Calculations on monoclinic Mn2Ti3O8 (C2/m) with PBEsol, on the structure from r2SCAN+U yield an electronic permittivity in PBEsol of 6.73.
Calculations on double perovskite LiLa2RuO6 with PBEsol, on the structure from r2SCAN yield an electronic permittivity in PBEsol of 7.55.
Calculations on rhombohedral BiFeO3 (R3c) with PBEsol, on the structure from r2SCAN+U yield an electronic permittivity in PBEsol of 12.59.
With PBEsol, on the structure from r2SCAN+U, we obtain for monoclinic Ba2V3O9 (P21) an electronic permittivity in PBEsol of 4.28.
Calculations on monoclinic Gd2HgO4 (C2/m) with PBEsol, on the structure from r2SCAN+U yield an electronic permittivity in PBEsol of 5.05.
Calculations on Gd3CuO6 (P-1) with PBEsol, on the structure from r2SCAN+U yield an electronic permittivity in PBEsol of 6.84.